First-principles data

| formula | case | method | remark | harmonic wavenumber [cm-1] |
|---|---|---|---|---|
| SiO2(101) (α-cristobalite, 4.9 single silanols/nm²) | gain peak (mostly the antisymmetric C-H stretch of CH3 bonded to Al) in the infrared difference spectrum (after less before, reacting groups only, field normal to the surface, 20 cm-1 line width) of the step O-SiMe3* + AlMe3 → O-AlMe2* + SiMe4 (earlier: SiMe3(NMe2) binds at O-H and loses NMe2 as HNMe2), simulation cell of 1.6 nm² | r²SCAN+rVV10 | such values missed their lab check in r2SCAN+rVV10; the product may have lower forms | 3055 |